Calculated properties

| formula | symmetry | system | theory | remark | result |
|---|---|---|---|---|---|
| SiH(ads) → H(ads) + Si(ads) over Rh(111) at 7.0 nm⁻² SiCl precoverage | - | 1.01 nm² cell | rev-vdW-DF2 | this method missed its lab check on clean surfaces' barriers; the barrier may be too high, as the path starts above the reactants' lowest state; the layer rearranges into a higher form than its reference, and a lower one may exist | forward barrier E<sub>a</sub>,fwd, referenced to the adsorbed reactant 0.92 eV; reverse reaction barrier with respect to separately adsorbed products 0.89 eV |
| bare Mo(110) substrate | - | ordered monolayer of the sulfonic acid C8H18O3S (R-SO3H → RSO3* + ½ H2, R = octyl), 4.09 molecules per nm², 2 per cell | r²SCAN+rVV10 on rev-vdW-DF2 geometries | not checked against measurements | reaction energy per molecule relative to the uncoated surface and gas-phase molecules (negative = favorable) -3.30 eV; work function of the bare surface 4.77 eV |
| amorphous In-Ga-Zn oxide (In:Ga:Zn = 1:3:2) | - | O atom (bonded to 1 In, 1 Ga and 1 Zn; 3.19 Å from the defect) at an O vacancy (charge 0; the missing O was bonded to 2 Ga and 1 Zn; nearest metals Ga at 1.5 Å, Ga at 1.8 Å, Zn at 2.7 Å, Ga at 3.4 Å and Zn at 3.5 Å) | LAK on r²SCAN geometries | such values missed their lab check; a learned potential made the glass | oxygen-17 quadrupolar coupling C_Q 3.71 MHz |
| Pd substituting for one Ir atom at a depth of 2.2 Å in Ir(111) | - | - | rev-vdW-DF2 | this method missed its lab check on pure metals | substitutional formation energy E<sub>form</sub> (Pd supplied by solid palladium, Ir removed to solid iridium) 0.38 eV; segregation energy ΔE<sub>seg</sub> referenced to a like site 4.4 Å beneath the surface (negative values favour this site) -0.01 eV |
| nickel cluster containing 3 atoms, supported on ruthenium(0001) | - | lowest form found, unreacted with the surface | RPBE | the same calculation in r2SCAN+rVV10 missed its lab check | E<sub>b</sub> = [n E<sub>adatom</sub>/slab − E<sub>cluster</sub>/slab − (n − 1) E<sub>slab</sub>]/n 0.20 eV; adatom detachment energy (one atom, final state an isolated adatom) 0.43 eV; energy per atom above the bulk-metal reference 0.33 eV; mean adsorption energy per atom relative to free atoms (positive = exothermic) 3.80 eV |
| unmodified TiN (100) surface | - | ordered monolayer of the phosphonic acid C4H11O3P (R-PO(OH)2 → RPO3H* + ½ H2, R = butyl) | BEEF-vdW on rev-vdW-DF2 geometries | not checked against measurements; a small difference, which magnifies errors | ΔE per added molecule (3.20 → 3.74 molecules/nm², ΔE < 0 favorable) -2.1 eV; ΔE per added molecule (3.74 → 4.48 molecules/nm², ΔE < 0 favorable) -3.0 eV |
| isolated neutral Sc–Nb diatomic system | - | lowest electronic state found, classical scattering by the repulsive part of the potential, by centre-of-mass energy | scalar-relativistic LDA | not checked against measurements | MTCS at 100 eV 3.83 Å²; MTCS at 300 eV 2.41 Å²; MTCS at 1000 eV 1.30 Å²; MTCS at 3000 eV 0.640 Å² |
| NH<sub>2</sub>/NH-terminated a-Si<sub>3</sub>N<sub>4</sub> (4.3 NH<sub>2</sub> nm⁻², 4.3 NH nm⁻²) | - | etch step (*N)2(*NH)Si(NH2) + HF(g) → (*N)2SiF(NH2)···*NH2 (HF adding across the Si-N back bond (to *NH)), at the Si that starts bonded to N at 1.71, N at 1.71, N at 1.81 and N at 1.85 Å, 1.16 nm² cell | RPBE//r²SCAN+rVV10 | r2SCAN+rVV10 missed its lab check on barriers; a lower path may exist; its edge-sharing tetrahedra may be unusually reactive; one patch of a glass that a learned potential made; one site of one small amorphous model; other bonds change too; the surface is metastable, as it has a lower form | backward activation energy E<sub>a</sub>,b 3.62 eV |
| gaseous TiCl3(NSi2H6)⁺ | - | doublet, cation of: trichloro(disilylamido)titanium | ωB97X-D3(BJ) | the ion is at best metastable | Ti Hirshfeld charge 0.52 e; Hirshfeld net atomic charge on each chlorine -0.01 e; Hirshfeld charge on the disilylamido ligand 0.52 e; Hirshfeld spin on Ti 0.01; minimum Hirshfeld spin population on any Cl atom 0.00; max. Hirshfeld spin on any one Cl atom 0.04 |
| Ge (Fd-3m) doped with 1.85 at.% substitutional Bi (8.1×10²⁰ cm⁻³) | - | periodic array of neutral dopants, at the undoped r2SCAN lattice, no spin-orbit coupling, conduction band edge taken at L | HSE06 on r²SCAN geometries | not checked against measurements; the sampled k-points may miss some valleys | E<sub>F</sub> relative to the CB edge 0.437 eV |
| α-quartz SiO2 | P3221 | C on Si's site, net spin 1 μB at charge -1 and 0 μB at charge -2 | DD-r²SCAN + one-dimensional multiphonon theory with HSE06 coupling | it has rearranged away from the named sites; one charge is never the lowest (negative U); the same atoms are lower as another defect; the repulsion is overstated; depends on where the coupling is taken; such values missed their lab check badly, and real capture can be far faster | electron trapping cross-section at 300 K, direct multiphonon mechanism, trap charge -1 before capture 6.1e-20 cm² |
| OH-terminated amorphous HfO<sub>2</sub> (6.7 OH nm⁻²) | - | reaction O-H* + Hf(MeCp)2Me2 → O-Hf(MeCp)Me2* + MeCpH (Hf(MeCp)2Me2 = dimethylbis(methylcyclopentadienyl)hafnium) at a full inhibitor layer of aniline (bound by aniline + OH* → C6H6N* + H2O; 4.2 per nm²), 1.19 nm² cell, gas at 10 Pa | transition-state theory on ωB97M-V//r²SCAN+rVV10 | not checked against measurements; crowded by its periodic images; from a constrained structure, not a true saddle; one patch of a glass that a learned potential made; the final products' energy is unknown; with estimated vibrations | log₁₀ of the net reaction rate per surface site (s⁻¹) at 150 °C, side reactions ignored -73.0; log₁₀ of the net reaction rate per surface site (s⁻¹) at 250 °C, side reactions ignored -59.6; log₁₀ of the net reaction rate per surface site (s⁻¹) at 350 °C, side reactions ignored -50.4 |
| amorphous indium gallium zinc oxide (In:Ga:Zn = 4:1:1 in atomic ratio) with interstitial oxygen | - | at a site where it rests at charge 0 as a peroxide ion, with O bonded to Zn at 2.01 Å, In at 2.21 Å, In at 2.65 Å, and O bonded to In at 2.20 Å, In at 2.26 Å, Fermi level at the conduction band minimum, against ½O2 | r2SCAN | a learned potential made the glass; not checked against measurements, and a related check on crystals missed; one site in one model | defect formation energy, q = -2 -0.23 eV |
| Hf-doped rutile TiO<sub>2</sub> (2 Hf replacing Ti in 8 formula units) | - | one quasi-random cell, stress-free, space group P1, the ideal rutile cell's axes a ≤ b | PBEsol | not checked against measurements | lattice parameter along the a axis 4.664 angstrom; b-axis length 4.668 angstrom; c-axis length 3.009 angstrom; cell volume per formula unit 32.76 Å3; largest absolute difference between a cell angle and 90° 0.2 degrees |
| Zr<sub>4</sub>Al<sub>3</sub> | P6/mmm | r2SCAN structure | r²SCAN+SOC + Boltzmann transport with a constant mean free path | the same calculation in r2SCAN missed its lab check; may not be converged | 1/(e·abs(mean R<sub>H</sub>)) at 295 K 2.01 ×10²² cm⁻³; Hall mobility at 295 K normalized to a 1 nm mean free path 1.79 cm2/V·s |
| amorphous InGaZnO4 | - | O atom (bonded to 1 In, 2 Ga and 1 Zn at 1.88 to 2.18 Å), defect-free, quenched sample 7 | r2SCAN | such values missed their lab check; a learned potential made the glass | oxygen-17 quadrupolar coupling C_Q -3.16 MHz; EFG asymmetry parameter η 0.28 |
| the reaction CH2CH* → CH2* + CH* on Si-terminated NiSi2(111) | - | - | harmonic transition-state theory on rev-vdW-DF2 | this method missed its lab check on barriers | 200 °C forward rate constant, log10(k/s⁻¹) -8.3; 300 °C forward rate constant, log10(k/s⁻¹) -4.7; 400 °C forward rate constant, log10(k/s⁻¹) -2.2; lg(k<sub>rev</sub>/s⁻¹) at 300 °C, site-normalised, unit coverages 4.5 |
| a shorted capacitor of polar (Pca21) Hf0.5Zr0.5O2 (001) between W(110) electrodes | - | 8 cation planes thick, ordered alloy, bcc W strained to fit the film, abrupt single-domain model, polarization counted from cubic fluorite, with 1/2 N added for each outermost cation at its top interface, polarized toward the top interface | PBEsol on r²SCAN+rVV10 geometries | not checked against measurements | top-contact Schottky barrier for electrons minus that of the stoichiometric contact -0.03 eV |
| Si3Ge (P-4m2) with As on 6.25% of the Ge sites (7.5×10²⁰ cm⁻³) | - | ordered alloy, periodic array of neutral dopants, at the undoped r2SCAN lattice, no spin-orbit coupling | LAK on r²SCAN geometries | the same calculation in HSE06 missed its lab check | computed doped-minus-undoped band gap difference using the host-like band edges -0.058 eV |
| gaseous Li(dmae)⁺ | - | doublet, cation of: (2-dimethylaminoethoxo)lithium | ωB97X-D3(BJ) | - | Li Hirshfeld charge 0.57 e; Hirshfeld charge on the 2-dimethylaminoethoxo ligand 0.42 e; Hirshfeld spin on Li 0.01; Hirshfeld spin population on the 2-dimethylaminoethoxo ligand 0.99 |
| OSiO(ads) → SiO(ads) + O(ads) on Si-terminated NbSi<sub>2</sub>(10-12) | - | - | optB88-vdW//rev-vdW-DF2 | not checked against measurements; the surface itself rearranges | reaction energy for separately adsorbed reactants and products -0.11 eV |
| gaseous Al(NEt2)3 | - | name: tris(diethylamido)aluminium | ωB97M-V//ωB97X-D3(BJ) | the ion is at best metastable | Al 3p AO contribution to the excess-electron MO (optimized anion) 47 %; Al 3s AO contribution to the excess-electron MO (optimized anion) 20 %; N 2p AO contribution to the excess-electron MO (optimized anion) 13 %; C 2p AO contribution to the excess-electron MO (optimized anion) 5 %; residual weight of the relaxed anion's extra-electron orbital after projecting out the occupied free-atom shells 7 %; r.m.s. radius of the attached electron's orbital in the geometry-optimised anion 2.3 angstrom |
| Si-Si oxidation in Si(OH)<sub>3</sub>-SiH<sub>3</sub> (Si cluster model) by aqueous H<sub>2</sub>O<sub>2</sub> + HF | - | 3 further explicit waters, etchant at 1 mol/L, its parts already together, multistep oxidation | ωB97M-V/C-PCM//B3LYP-D4 | this method missed its lab check | Gibbs free energy barrier at 25 °C (largest rise from the reactants or any preceding minimum) 98.6 kJ/mol; log10(k<sub>Eyring</sub>/s⁻¹) per bond at 25 °C with 1 mol/L pre-associated etchant -4.5 |
| vanadium trialuminide (Al<sub>3</sub>V) | I4/mmm | vanadium self-interstitial, V-V dumbbell on V's site, lowest such form found, D022 structure | RPBE + dilute-defect thermodynamics with r²SCAN vibrations | not checked against measurements | log10 of the equilibrium defect concentration per lattice site at 400 °C in the stoichiometric crystal -32.2; log10 of the equilibrium defect concentration per lattice site at 400 °C with 0.2 at.% excess Al -37.8; log10 of the equilibrium defect concentration per lattice site at 400 °C with 0.2 at.% excess V -27.9 |